Calculated properties

We ran HSE on Ge5SeS4 [P21/c] and found that its calculated bandgap is 1.60 eV.

We ran r2SCAN0 on Ca26ZnO27 [Fm-3m, #225] and found that its magnetic moment per atom is 0.00 μ_B/atom.

When HfVO4 [C2/m, #12] is calculated with r2SCAN+U, the average volume per atom is 13.0 Å3/atom.

When a (001)-oriented surface of Mg2HgSe3 [I-4m2, #119] is calculated with r2SCAN+rVV10, the E_surf is 0.29 J/m^2.

When HgGa2Se2 [R-3m, #166] is calculated with HSE, the calculated bandgap is 1.70 eV.

When Ni at infinite dilution in ScTi4N6 [Cmcm, #63] is calculated with r²SCAN, the heat of solution of nickel on the scandium sublattice is 1.01 eV, the enthalpy of solution of Ni substituting for Sc at the solubility limit is 1.01 eV and the Ni_Sc defect relaxation volume ΔV_rel is -0.2 Å3.

When NbNiAs [Pnma] is calculated with r²SCAN, the theoretical density is 8.87 g/cm³, the energy above the lowest-energy combination of other phases is -17 meV atom⁻¹, the atomisation energy per atom is 5.24 eV/atom and the DOS(EF) is 0.15 per eV per atom.

When HgBeTe2 [I-42d, #122] is calculated with derived from HSE06, and from the study of doping limits (r2SCAN+rVV10, against HSE06's band edges), the energy difference between the n-type and p-type doping limits is 1.66 eV.